Computed values

| compound | method | result |
|---|---|---|
| cubic TiN(100) deposited on cubic CdF2(110), fit 2 | r²SCAN+rVV10 | shortest distance across the interface 2.00 angstrom; potential step due to the interface dipole -0.920 eV |
| α-Al(100) deposited on orthorhombic TiP2S6(100) | r²SCAN+rVV10 | shortest distance across the interface 2.26 angstrom; potential step due to the interface dipole -0.957 eV |
| hexagonal Mg(0001) deposited on cubic SiGe(110) | r²SCAN+rVV10 | shortest distance across the interface 2.65 angstrom; potential step due to the interface dipole -0.891 eV |
| Pm-3m TiRu(110) on P63/mmc MoTe2(0001) | r²SCAN+rVV10 | shortest distance across the interface 2.58 angstrom; potential step due to the interface dipole 0.324 eV |
| Fm-3m NbN(100) on Pm-3m KZnF3(100) | r²SCAN+rVV10 | shortest distance across the interface 2.10 angstrom; potential step due to the interface dipole -0.515 eV |
| bcc Nb(110) deposited on trigonal MgI2(0001) | r²SCAN+rVV10 | shortest distance across the interface 3.09 angstrom; potential step due to the interface dipole 1.58 eV |
| α-Al(111) deposited on orthorhombic antiperovskite Ba3GeO(010) | r²SCAN+rVV10 | shortest distance across the interface 1.77 angstrom; potential step due to the interface dipole 2.15 eV |
| hexagonal C(0001) deposited on foordite SnNb2O6(001) | r²SCAN+rVV10 | shortest distance across the interface 3.09 angstrom; potential step due to the interface dipole -0.483 eV |
| cubic NbN(100) deposited on tetragonal TeO2(101) | r²SCAN+rVV10 | shortest distance across the interface 1.78 angstrom; potential step due to the interface dipole -0.855 eV |
| cubic CaF2(111) deposited on monoclinic B4C(010) | r²SCAN+rVV10 | shortest distance across the interface 1.43 angstrom |
| Fm-3m HoAs(100) on Cmce Ba5Sb4(100) | r²SCAN+rVV10 | shortest distance across the interface 2.61 angstrom; potential step due to the interface dipole 0.160 eV |
| R-3m KBiS2(10-14) on Fd-3m Si(100) | r²SCAN+rVV10 | shortest distance across the interface 2.13 angstrom; potential step due to the interface dipole -0.971 eV |